{"formula": "TiCoNiCu", "sg": "F-43m", "case": "Rh substituting for Ni, 1 in 8", "xc": "MACE-MPA-0 (machine-learned potential)", "substitutional energy [eV]": -0.33}